compound	space group	case	method	net spin moment [μB per atom]	observed
Pt2CoAl	P4/mmm	-	optPBE-vdW	0.45	-
rhombohedral lanthanum ferrite	-	-1.2% biaxial strain in the (0001) plane	vdW-DF-C09	0.67	unstrained LaFeO3 (orthorhombic perovskite, Pnma): saturation moment per atom 0.0088 μB (single crystal, in a saturating field, weak ferromagnetic moment of canted antiferromagnet)
Sr2Fe3O5	Cmmm	on the lattice of Sr2Cu3O5	BEEF-vdW	1.02	-
NbVAu8	Cmmm	-	r²SCAN+D3(BJ)	0.11	-